DFT results

compound, system, theory, result
F substituting for one Cu atom in the first layer of the Cu(100) surface, off-site relaxation of F, rev-vdW-DF2, height of F above the clean surface's top atoms 1.20 Å; displacement of F from the lattice site 2.34 Å; distance from F to the nearest Cu 2.07 Å; Bader charge of F -0.70 e; largest displacement of a host atom 0.12 Å
bare Mo(110) surface, "recoil ejection of Mo from the surface, 0.84 nm² cell at 0 K, one run after an energy transfer of 8.041 eV knocks the outermost Mo outward along the normal, initially 10 Mo–Mo bonds to the surface", r2SCAN molecular dynamics, magnetic moment within the Mo's atomic spheres (at 14.4 fs) 0.00 μB; magnetic moment within the Mo's atomic spheres (at 26.79 fs) 2.06 μB; magnetic moment within the Mo's atomic spheres (at 43.26 fs) 3.20 μB; magnetic moment within the Mo's atomic spheres (at 62.05 fs) 3.86 μB; magnetic moment within the Mo's atomic spheres (at 80.08 fs) 4.12 μB; magnetic moment within the Mo's atomic spheres (at 105.96 fs) 4.32 μB